{"compound": "MgO", "space_group": "Fm-3m", "system": "+3% uniaxial strain along [111]", "method": "LDA", "calculated E_g (direct) [eV]": 4.388, "measured": "unstrained MgO (magnesia, Fm-3m): band gap 7.8 eV"}